First-principles data

| Crystal | Case | Functional | Remark | Mean energy of the second-lowest minority-spin V d level in the conduction band (above the valence band edge) [eV] | Bottom of the second-lowest minority-spin V d level in the conduction band (above the valence band edge) [eV] | Top of the second-lowest minority-spin V d level in the conduction band (above the valence band edge) [eV] | Filling of the second-lowest minority-spin V d level in the conduction band [%] | Share on V of the second-lowest minority-spin V d level in the conduction band [%] |
|---|---|---|---|---|---|---|---|---|
| P3̅m1 HfS2 with V at 6.2×10²⁰ cm⁻³ on 4.17% of Hf sites | ordered uncharged dopants in a bulk layered crystal, r2SCAN+rVV10-optimized lattice of the undoped material, spin-orbit effects ignored | TASK on r²SCAN+rVV10 geometries | not checked against measurements | 3.40 | 3.25 | 3.84 | 0.0 | 44 |